DFT results

At the DFT-PBEsol level, Ca$_4$CuAu$_3$Ga$_2$ (space group Cm) shows a bulk modulus of 64 GPa. At the hybrid DFT (HSE06) level, CsRb$_2$TlCl$_6$ (space group R3) shows a bulk modulus of 14 GPa. According to MACE-MPA-0 (machine-learned potential), Zr$_2$CO (space group P4/mmm) has a bulk modulus of 252 GPa. According to rVV10, MnNiPdO$_6$ (space group P312) has a bulk modulus of 75 GPa. According to PET-MAD-S 1.6+D3(BJ) (machine-learned potential), Sr$_3$CaZn$_2$N$_3$Cl$_3$ (space group Cm) has a bulk modulus of 52 GPa. According to hybrid DFT (HSE06), Fr$_2$KInH$_2$F$_4$ (space group I4/mmm) has a bulk modulus of 27 GPa. According to DFT-PBEsol, RbIBr (space group C2/m) has a bulk modulus of 9 GPa. At the DFT-PBEsol level, Rb$_2$YScSe$_4$ (space group P2/m) shows a bulk modulus of 41 GPa. According to PET-OMAD-S (machine-learned potential), La4As3Sb (space group Cmmm) has a bulk modulus of 62 GPa. According to PET-OMAD-S (machine-learned potential), Ti2NbIr (space group Ama2) has a bulk modulus of 169 GPa. According to PET-OMAD-S (machine-learned potential), Pb2SnSe3 (space group P-3m1) has a bulk modulus of 47 GPa. According to hybrid DFT (HSE06), Co2 Hf1 Ti1 W2 (space group Imm2) has a bulk modulus of 220 GPa. At the hybrid DFT (HSE06) level, Ba$_2$Nb$_2$Se$_2$OF$_2$ (space group I4/mmm) shows a bulk modulus of 82 GPa. At the rVV10 level, H$_2$HgF$_4$ (space group C2/m) shows a bulk modulus of 24 GPa. At the MACE-MPA-0 (machine-learned potential) level, CoRu$_3$Sn$_8$ (space group P422) shows a bulk modulus of 117 GPa. At the PET-MAD-S 1.6 (machine-learned potential) level, AgZn$_2$Ga (space group R3m) shows a bulk modulus of 81 GPa. At the MACE-MPA-0 (machine-learned potential) level, Cd$_2$GaBiO$_6$ (space group R3) shows a bulk modulus of 137 GPa. According to SevenNet-l3i5 (machine-learned potential), Nb$_4$InC$_2$Se (space group P$\bar{6}$m2) has a bulk modulus of 142 GPa. At the MACE-MPA-0 (machine-learned potential) level, CaY2Pt3 (space group P4/mmm) shows a bulk modulus of 81 GPa. At the MACE-MPA-0 (machine-learned potential) level, RhCu$_2$Al (space group F$\bar{4}$3m) shows a bulk modulus of 161 GPa. According to DFT-PBEsol, AgAuIn$_2$Te$_4$ (space group Fmm2) has a bulk modulus of 17 GPa. According to DFT-PBEsol, Pd2Si (space group Fm-3m) has a bulk modulus of 182 GPa. According to GFN1-xTB (tight binding), Ga4P2AsSb (space group Pmm2) has a bulk modulus of 63 GPa. At the DFT-PBEsol level, Ba$_4$CaSc$_3$Sb$_4$ (space group I$\bar{4}$2m) shows a bulk modulus of 31 GPa.